Calculated properties

Formula & Symmetry & Theory & Modulus of rigidity [GPa] & Modulus of elasticity [GPa] \\
\hline
KBaTaNb4O9 & P4mm & r2SCAN & 116 & 291 \\
KCuHfSe3 & P21/m & r2SCAN & 21 & 52 \\
Ni$_5$Ba$_4$K$_2$TeO$_{18}$ & P-3m1, trigonal & r²SCAN+U & 23 & 63 \\
intermetallic FeNi$_{11}$Al$_4$ & I4/mmm, tetragonal & r2SCAN & 93 & 242 \\
intermetallic Zr$_2$AgZn & Fm-3m, cubic & r2SCAN & 21 & 60 \\
TiNiCu2 & Pmmn & r2SCAN & 57 & 154 \\
intermetallic ZrCo$_2$Al$_5$ & I4/mmm, tetragonal & r2SCAN & 100 & 239 \\
Sn2Se3 & Pnma & r²SCAN+rVV10 & 15 & 39 \\
ThRuAlH2 & P63/mmc & r2SCAN & 35 & 96 \\
La2IrSi3 & C2221 & r²SCAN+rVV10 & 59 & 149 \\
Cs$_4$Bi$_2$O$_5$ (cesium bismuth oxide) & P2$_1$/m, monoclinic & r²SCAN+rVV10 & 8 & 22 \\
CaMn$_7$O$_{12}$ (calcium manganese oxide) & Im-3, cubic & r2SCAN & 91 & 238 \\
intermetallic W$_{10}$FeAl & P3m1, trigonal & r2SCAN & 124 & 323 \\
BaSr$_2$La$_3$Te$_6$ (barium strontium lanthanum telluride) & P4/mmm, tetragonal & r²SCAN+rVV10 & 26 & 66 \\
TlIO$_7$Se & P-1, triclinic & r²SCAN+rVV10 & 13 & 32 \\
intermetallic NbNi$_3$ & P6$_3$/mmc, hexagonal & r2SCAN & 99 & 261 \\
intermetallic Nb$_2$ReRuAu$_2$ & P4mm, tetragonal & r2SCAN & 66 & 177 \\
Ir3Be2Al & P-3m1 & r2SCAN & 136 & 347 \\
Li$_8$MgAl$_{10}$O$_{20}$ (lithium magnesium aluminum oxide) & P-1, triclinic & r2SCAN & 115 & 278 \\
Ba$_{20}$Bi$_3$Sc$_8$O$_{28}$ (barium bismuth scandium oxide) & P4/mmm, tetragonal & r2SCAN & 38 & 97 \\
molybdenum(VI) oxide (MoO$_3$) & P2$_1$2$_1$2$_1$, orthorhombic & r2SCAN & 27 & 62 \\
Ag6BiO8(CO3) & Imm2 & r²SCAN+rVV10 & 30 & 83 \\
TaTi$_2$CN$_2$ & I4/mmm, tetragonal & r2SCAN & 213 & 519 \\
Zr$_4$Sc$_3$Ge$_6$Te & Pmmn, orthorhombic & r²SCAN+rVV10 & 57 & 143 \\